{"formula": "amorphous InGaZnO4 cooled from the melt at 270 K/ps", "case": "Zn atom (bonded to 5 O; to 4 O without the defect; 3.70 Å from the defect) at an O vacancy (charge +2; the missing O was bonded to 1 In and 2 Ga; nearest metals Ga at 1.6 Å, Ga at 2.1 Å, In at 2.3 Å, In at 3.3 Å and Zn at 3.6 Å)", "xc": "HSE06 on r²SCAN geometries", "remark": "such values missed their lab check; a learned potential made the glass; includes a lasting rearrangement of the glass", "⁶⁷Zn quadrupole coupling C_Q (eQV_zz/h) [MHz]": 26.4}
{"formula": "non-crystalline In-Zn oxide of metal composition In:Zn = 1:5", "case": "Zn atom (bonded to 4 O; 3.96 Å from the defect) at an O vacancy holding two H (charge +2; as one H on metal and a hydroxyl; the missing O was bonded to 1 In and 3 Zn; nearest metals Zn at 1.9 Å, Zn at 2.2 Å, In at 2.3 Å, Zn at 2.8 Å and Zn at 3.1 Å)", "xc": "LAK on r²SCAN geometries", "remark": "such values missed their lab check; a learned potential made the glass", "⁶⁷Zn quadrupole coupling C_Q (eQV_zz/h) [MHz]": 23.9}
{"formula": "non-crystalline In-Zn oxide of metal composition In:Zn = 1:3", "case": "Zn atom (bonded to 5 O at 1.97 to 2.19 Å), defect-free, quenched sample 4", "xc": "r²SCAN with semicore states", "remark": "such values missed their lab check; a learned potential made the glass", "⁶⁷Zn quadrupole coupling C_Q (eQV_zz/h) [MHz]": 22.1}
{"formula": "amorphous phase of In-Ga-Zn-O with 2:1:1 cation stoichiometry", "case": "Zn atom (with a share of the trapped electrons; neighbours O at 1.93, 1.95 and 2.13 Å; nearest metal In at 2.64 Å; 1.68 Å from the defect) at an O vacancy (charge 0; the missing O was bonded to 3 In and 1 Zn; nearest metals Zn at 1.7 Å, In at 2.1 Å, In at 2.1 Å, In at 2.6 Å and In at 3.5 Å)", "xc": "r2SCAN", "remark": "such values missed their lab check; a learned potential made the glass", "⁶⁷Zn quadrupole coupling C_Q (eQV_zz/h) [MHz]": 18.8, "quadrupolar asymmetry parameter η_Q": 0.16}
{"formula": "amorphous phase of In-Ga-Zn-O with 2:1:2 cation stoichiometry", "case": "Zn atom (bonded to 4 O; 3.08 Å from the defect) at an O vacancy (charge 0; the missing O was bonded to 1 In and 3 Zn; nearest metals Zn at 1.5 Å, Zn at 1.6 Å, In at 2.0 Å, Zn at 3.1 Å and Ga at 3.6 Å)", "xc": "HSE06 on r²SCAN geometries", "remark": "such values missed their lab check; a learned potential made the glass", "⁶⁷Zn quadrupole coupling C_Q (eQV_zz/h) [MHz]": 30.3}
{"formula": "non-crystalline Ga-Zn oxide of metal composition Ga:Zn = 1:5", "case": "Zn atom (bonded to 4 O; 3.91 Å from the defect) at an O vacancy holding two H (charge +2; as one H on metal and a hydroxyl; the missing O was bonded to 4 Zn; nearest metals Zn at 2.1 Å, Zn at 2.2 Å, Zn at 2.3 Å, Zn at 2.8 Å and Zn at 3.7 Å)", "xc": "LAK on r²SCAN geometries", "remark": "such values missed their lab check; a learned potential made the glass", "⁶⁷Zn quadrupole coupling C_Q (eQV_zz/h) [MHz]": 20.8}
{"formula": "amorphous phase of In-Ga-Zn-O with 1:1:4 cation stoichiometry", "case": "Zn atom (bonded to 5 O; 3.71 Å from the defect) at an O vacancy (charge 0; the missing O was bonded to 2 Ga and 1 Zn; nearest metals Ga at 1.4 Å, Ga at 1.6 Å, Zn at 1.7 Å, Ga at 3.1 Å and Ga at 3.5 Å)", "xc": "HSE06 on r²SCAN geometries", "remark": "such values missed their lab check; a learned potential made the glass", "⁶⁷Zn quadrupole coupling C_Q (eQV_zz/h) [MHz]": 14.4}
{"formula": "amorphous Ga-Zn oxide (Ga:Zn = 5:1)", "case": "Zn atom (bonded to 4 O; 2.38 Å from the defect) at an O vacancy (charge +2; the missing O was bonded to 2 Ga and 1 Zn; nearest metals Ga at 2.0 Å, Zn at 2.4 Å, Ga at 2.9 Å, Ga at 3.0 Å and Ga at 3.1 Å)", "xc": "r2SCAN", "remark": "such values missed their lab check; a learned potential made the glass; includes a lasting rearrangement of the glass", "⁶⁷Zn quadrupole coupling C_Q (eQV_zz/h) [MHz]": 32.6, "quadrupolar asymmetry parameter η_Q": 0.28}
{"formula": "amorphous phase of In-Ga-Zn-O with 4:2:3 cation stoichiometry", "case": "Zn atom (bonded to 4 O at 1.91 to 2.10 Å), defect-free, quenched sample 3", "xc": "r2SCAN", "remark": "such values missed their lab check; a learned potential made the glass", "⁶⁷Zn quadrupole coupling C_Q (eQV_zz/h) [MHz]": -25.1, "quadrupolar asymmetry parameter η_Q": 0.57}
{"formula": "amorphous In-Ga-Zn oxide (In:Ga:Zn = 5:1:3)", "case": "Zn atom (bonded to 4 O; 3.88 Å from the defect) at an O vacancy (charge +2; the missing O was bonded to 3 In and 1 Ga; nearest metals In at 2.3 Å, In at 2.3 Å, Ga at 2.5 Å, In at 2.6 Å and In at 3.4 Å)", "xc": "HSE06 on r²SCAN geometries", "remark": "such values missed their lab check; a learned potential made the glass; the sign means little, as η is near 1", "⁶⁷Zn quadrupole coupling C_Q (eQV_zz/h) [MHz]": -12.7}
{"formula": "amorphous In-Ga-Zn oxide (In:Ga:Zn = 3:1:2)", "case": "Zn atom (bonded to 3 O; to 4 O without the defect; 1.58 Å from the defect) at an O vacancy (charge 0; the missing O was bonded to 3 In and 1 Zn; nearest metals Zn at 1.6 Å, In at 1.9 Å, In at 2.5 Å, In at 2.9 Å and In at 3.1 Å)", "xc": "HSE06 on r²SCAN geometries", "remark": "such values missed their lab check; a learned potential made the glass; it may ionize in a larger cell", "⁶⁷Zn quadrupole coupling C_Q (eQV_zz/h) [MHz]": 22.6}
{"formula": "amorphous In-Ga-Zn oxide (In:Ga:Zn = 3:1:1)", "case": "Zn atom (neighbours O at 1.93, 1.96, 2.00 and 2.09 Å; nearest metal In at 2.90 Å; 2.22 Å from the defect) at an O vacancy (charge +2; the missing O was bonded to 2 In and 2 Zn; nearest metals Zn at 2.2 Å, Zn at 2.7 Å, In at 2.9 Å, Ga at 3.1 Å and Ga at 3.1 Å)", "xc": "LAK on r²SCAN geometries", "remark": "such values missed their lab check; a learned potential made the glass", "⁶⁷Zn quadrupole coupling C_Q (eQV_zz/h) [MHz]": 52.6, "quadrupolar asymmetry parameter η_Q": 0.26}